Simulation summary

| formula | symmetry | case | functional | remark | lowest zone-center optical phonon frequency (negative if imaginary) [cm^-1] |
|---|---|---|---|---|---|
| tetragonal ordered Mg0.4Hg0.6Te | I-4m2, #119 | - | r2SCAN | - | 18.83 |
| monoclinic Co5Ta | C2/m, #12 | - | PBEsol | - | 136.3 |
| rorisite (CaClF) | - | +2.4% (001) biaxial strain, out-of-plane dimension fixed | HSE06 | - | 105.8 |
| tetragonal HfTi2Zn3 | P4/mmm, #123 | - | SOGGA11 | - | 98.91 |
| cubic Ca2InO6W | Fm-3m, #225 | - | PET-OMat-S (machine-learned potential) | - | -229.8 |
| monoclinic Ni5V | C2/m, #12 | - | PET-OMat-S (machine-learned potential) | - | 172.4 |
| Co4LiIn3 | P4/mmm | - | PET-OMat-S (machine-learned potential) | - | 66.65 |
| monoclinic NiTi2W3 | C2, #5 | - | MACE-MPA-0 (machine-learned potential) | doubtful | 40.64 |